{"formula": "elementary step SiH(CH3)3* → Si(CH3)3* + H* on Si-covered Mo(110) with 10.7 preadsorbed Si atoms per nm²", "case": "supercell area of 1.12 nm²", "xc": "r²SCAN+rVV10//rev-vdW-DF2", "remark": "the same calculation in rev-vdW-DF2 missed its lab check on clean surfaces' barriers", "activation barrier from the adsorbed reactant [eV]": 0.10, "energy of the transition state relative to the gas-phase reactant [eV]": -0.38}
{"formula": "the reaction WO2Cl2* + H* → WO2Cl* + HCl* on Si-terminated tetragonal WSi2(112) precovered with 7.2 H per nm²", "case": "1.24 nm² cell", "xc": "harmonic transition-state theory on r²SCAN+rVV10//rev-vdW-DF2", "remark": "the same calculation in rev-vdW-DF2 missed its lab check on clean surfaces' barriers; the layer rearranges into a higher form than its reference, and a lower one may exist; may be too fast, as any rise to the separated fragments isn't counted", "log10 of the forward rate constant in s⁻¹ (200 °C, per site at unit coverages)": -4.9, "log10 of the forward rate constant in s⁻¹ (300 °C, per site at unit coverages)": -1.7, "log10 of the forward rate constant in s⁻¹ (400 °C, per site at unit coverages)": 0.6}
{"formula": "amorphous In-Ga oxide (In:Ga = 1:2)", "case": "Ga atom (bonded to 5 O at 1.84 to 2.22 Å), defect-free, quenched sample 5", "xc": "HSE06 on r²SCAN geometries", "remark": "such values missed their lab check; a learned potential made the glass", "quadrupole coupling C_Q of ⁷¹Ga [MHz]": -19.7}
{"formula": "gaseous AsMe3", "case": "name: trimethylarsine", "xc": "binary-encounter-Bethe (BEB) theory on G0W0 levels//ωB97X-D3(BJ)", "remark": "not checked against measurements", "electron-impact ionization rate coefficient (Maxwellian electrons, kT = 2 eV) [m³/s]": 5.1e-16, "electron-impact ionization rate coefficient (Maxwellian electrons, kT = 3 eV) [m³/s]": 3.7e-15, "electron-impact ionization rate coefficient (Maxwellian electrons, kT = 5 eV) [m³/s]": 2.2e-14, "electron-impact ionization rate coefficient (Maxwellian electrons, kT = 10 eV) [m³/s]": 1.1e-13}